First-principles data

[r²SCAN] BaAg2Hg2O4 in P4/nbm: formation energy from the elements = -0.95 eV per atom
[r²SCAN] orthorhombic TlKTe3 in Imm2: total magnetic moment per atom = 0.00 μ_B/atom
[r²SCAN] tetragonal CuSrTeF in P4/nmm: V/N = 20.7 Å³ per atom
[rev-vdW-DF2] monoclinic TaO3CN in Pc: V/N = 15.0 Å³ per atom
[r²SCAN] orthorhombic Hf2BaGeS6 in Pmc2_1: V/N = 24.3 Å³ per atom
[r²SCAN] tetragonal Nb3Pb2CsO10 in P4/mmm: electron DOS mass = 0.93 m0, electron effective mass in the lightest direction = 0.31 m0, energy separation to the next conduction band at the CBM = 0.10 eV, m*_DOS,h = 1.81 m0, effective hole mass m_h* along the direction of smallest mass = 0.52 m0, separation ΔE between the top valence band and the next lower band at the hole band edge = 0.15 eV
[r2SCAN+rVV10] rhombohedral ZrHg3Te2Br6 in R-3m: V/N = 33.7 Å³ per atom
[r2SCAN, of the electrons alone, at long wavelengths] RbTiF5 in P4/m: index of refraction (n) = 1.467, refractive index anisotropy (Δn) = 0.009
[r²SCAN] BaO in R3m: density = 5.74 g/cm^3, energy above the lowest-energy combination of other phases = 47 meV atom⁻¹, cohesive energy per atom = 5.15 eV per atom; vs expt.: BaO (Fm-3m): cohesive energy 5.09 eV per atom; BaO (cubic, Fm-3m): density 5.992 g/cm³ (single crystal, 298 K)
[r2SCAN+rVV10] Ti2Mo3Si3 in Cmcm: majority-minus-minority spin polarisation of the current = 0.0 %, Fermi speed = 2.88 10⁵ m/s, smallest unscreened plasma frequency for any polarisation direction = 2.56 eV, ρλ product = 14.9 10⁻¹⁶ Ω m², best-axis ρλ product = 9.3 10⁻¹⁶ Ω m², worst-axis ρλ product = 22.3 10⁻¹⁶ Ω m²
[r²SCAN] KNaAg2Cl4 in Cmmm: density = 3.74 g/cm^3, energy above the lowest-energy combination of other phases = 29 meV atom⁻¹, cohesive energy per atom = 2.98 eV per atom
[PET-MAD, by classical dynamics at 300 K] LiRh2P in Fm-3m, temperature: 1600: linear thermal expansion coefficient at 300 K from molecular dynamics with a universal interatomic potential = 16.5 ppm/°C